Computed values

DFT-PBEsol predicts that Hf₂Ti₄C₃N₃ in P1 has a density of states within about 0.4 eV of the Fermi level of 0.293 states/eV per atom.

DFT (r2SCAN) predicts that Hg₂ZnTeS₂ in Imm2 has a volume of 26.6 Å³ per atom.

HSE06@PBE gives the (010) surface of Sn₂Ge₄Se₃Te₃ in Cm (d_slab = 6.3 Å) an electron affinity of 4.01 eV.

DFT-PBE predicts that the (110) surface of galena (PbS) in Fm-3m (10.6 Å film) has a mean distance to the nearest neighbour of 2.869 Å, a distance between the film's outermost nuclei of 8.262 Å and a shortest distance between two atoms of 2.830 Å.

MACE-MPA-0 (machine-learned potential) gives TiV2W3N6 in Imm2 a volume of 9.5 Å³ per atom.

DFT (LDA) predicts that ordered Cs₀.₅K₀.₅Cl in P4/mmm has a shear modulus (Hill average) of 14.77 GPa, a Young's modulus (Hill average) of 37.25 GPa, a highest zone-centre vibration of the computed cell of 171.5 cm⁻¹, a Poisson's ratio (Hill average) of 0.261, a longitudinal speed of sound in a polycrystal of 3.578 km/s and a transverse speed of sound in a polycrystal of 2.033 km/s.

PBE+D3(BJ) predicts that the (112̄0) surface of ordered KCl₀.₅Br₀.₅ in R3̄m (d_slab = 4.5 Å) (remark: doubtful: it includes the strain energy of another functional's geometry) has a surface energy of 0.31 J/m².

SevenNet-l3i5 (machine-learned potential) gives the (010) surface of MnP-type PdGe (d_slab = 7.1 Å) a surface energy of 0.79 J/m².

PET-OMat-S (machine-learned potential) predicts that Al at the Cd position (Al_Cd) in CdZnSn₂O₆ in R3 (substitution level 1/4) has a substitution energy of -2.94 eV.

DFT (LDA) predicts that a 2D sheet of ordered In₀.₅Ga₀.₅Se in R3m (1L) (remark: doubtful: it includes the strain energy of another functional's geometry) has a cleavage energy of 0.17 J/m².

DFT-PBEsol gives the (010) surface of ordered Sn₀.₂₅Ge₀.₇₅Te in Cm (d_slab = 6.3 Å) an electron affinity of 4.33 eV.

HSE06@PBE gives a neutral Ga vacancy (V_Ga) (site 2 of 2) in CaGa₄O₇ in C2/c (simulation box of 24 atoms) (remark: doubtful) a theoretical widest gap near the Fermi level of 2.052 eV.